Computed values

According to SevenNet-0 (machine-learned potential), LiCu2TaSe2S2 (P2, no. 3) has a B0 of 21 GPa. At the LAK level, a Sb atom occupying a Sn lattice site (site 3 of 3) in Sn3Ge5 (Cm, no. 8) (1 in 12) shows a density of states within about 0.4 eV of the Fermi energy of 0.157 states/eV per atom. At the HISS level, a Zn atom occupying a Pt lattice site (next to 4 Ag and 8 Pt) in ZrPt6Ag (P4/mmm, no. 123) (16.7% Zn) shows a density of states within about 0.4 eV of the Fermi energy of 0.230 states/eV per atom. At the DFT-r2SCAN level, AuCu2Al3 (P4/mmm, no. 123) shows an a of 3.203 Å, a c of 8.289 Å, a density ρ of 7.910 g/cm³, an average nearest-neighbour interatomic distance of 2.636 Å and a mean bond length at the Au site for 14-fold coordination of 2.869 Å.